Calculations on Al1 Au1 O2 (space group I4mm, tetragonal) (under an applied pressure of 8 GPa) with r2SCAN+D3(BJ) yield a ρ_calc of 8.024 g/cc, a mean nearest-neighbour (NN) spacing of 1.934 Å and an average distance from the Au site to its 4 nearest neighbors of 2.367 Å. Calculations on Al1 Cr4 Cu1 Te8 (space group F-43m, cubic) with GGA-PBE (remark: without LO-TO splitting) yield a highest phonon wavenumber at q = 0 (without LO–TO splitting) of 281 cm-1.